DFT results

| crystal | case | method | me* [mₑ] |
|---|---|---|---|
| karrooite (magnesium dititanate) | -1.6% biaxial strain parallel to (010) | GGA-PBEsol | 2.16 |